First-principles data

B2Fe5Ge (space group I4/mcm); r²SCAN; net magnetic moment μ 1.46 μB/atom
Sr2Bi2Se5 (space group Pnma); r2SCAN+rVV10; calculated density 6.21 g/cm³; ΔE vs. competing phases 35 meV atom⁻¹; cohesive energy per atom 3.77 eV per atom
(331) Bi8FeNi7Y8 surface (space group F-43m); r²SCAN; surface energy σ 1.26 J/m2
Al5Co6Ta (space group Cmmm); r²SCAN; calculated density 7.72 g/cm³; ΔE vs. competing phases 32 meV atom⁻¹; cohesive energy per atom 5.02 eV per atom; D(E_F) 0.32 per eV per atom
Ga4O9Sr3 (space group P-1); DD-RSH-CAM with spin-orbit coupling; computed E_gap 6.60 eV
NiGa2Te4 (space group P-3m1); r2SCAN+rVV10; bulk modulus 32 GPa
MnFeB (space group C2/m), (10-2) surface; r²SCAN; surface energy σ 2.52 J/m2
Zr3Ru4In (space group R-3m), (11-20) surface; PET-MAD, on structures that it relaxed and DFT didn't (remark: on (11−20), O next to Zr, H to Ru); dissociation barrier of adsorbed H2O (MLIP, on MLIP-relaxed structures) 0.32 eV; MLIP transition-state energy for H2O dissociation on MLIP-relaxed structures -0.68 eV
AlCa2Pd2 (space group C2/c); r2SCAN+rVV10; elongation of the equilibrium morphology 1.07; ECS flatness 1.05; percentage area of the main crystallographic form in the equilibrium habit 19 %; area-weighted mean surface energy from the Wulff construction 1.148 J/m2; formation energy E_f of 5 nm NPs -0.573 eV per atom; sphericity Ψ of the equilibrium particle shape 0.96
Ge3Sc (space group Cmcm); r²SCAN; G 62 GPa; E 150 GPa
BaIn16O40Sr15 (space group P1); r2SCANh; cell volume per atom 15.6 Å^3/atom
(101) Al2B2F2O6Sn surface (space group I41/amd); r²SCAN (remark: may be polar); surface energy σ 0.92 J/m2
(211) L10 MnPd surface; r²SCAN; work function Φ 4.21 eV
(11-20) Al5Co2 surface (space group P63/mmc); RPBE; ΔE_H (RPBE) -0.25 eV
(0001) CN2Zr6 surface (space group P-31m); r²SCAN; work function Φ 4.02 eV
CoP3 (space group Im-3); r²SCAN; calculated density 4.44 g/cm³; cohesive energy per atom 4.23 eV per atom; D(E_F) 0.015 per eV per atom; vs experiment: density 4.41 g/cm³ (skutterudite, 298 K, X-ray density)
Ca3N2 (space group C2/m); r2SCAN+rVV10; net magnetic moment μ 0.00 μB/atom
lautite (AsCuS), (301) surface plane; PBEsol; work function Φ 4.95 eV
BaZn3ScGaO7 (space group P63mc); r²SCAN; calculated density 5.54 g/cm³; ΔE vs. competing phases -7 meV atom⁻¹; cohesive energy per atom 4.95 eV per atom
BIn7P8S8Zn8 (space group P1); HSE06; cell volume per atom 21.9 Å^3/atom
Ruddlesden-Popper Sr2ZrO4 (space group I4/mmm), (001) surface; r2SCAN+rVV10; ionisation energy 4.52 eV
Ni7Re3 (space group C2/m); revTPSS; cell volume per atom 11.6 Å^3/atom
(111) TiAl3-type InPd3 surface; r²SCAN; work function Φ 4.57 eV
Ag4Mg3 (space group R-3); r²SCAN; net magnetic moment μ 0.00 μB/atom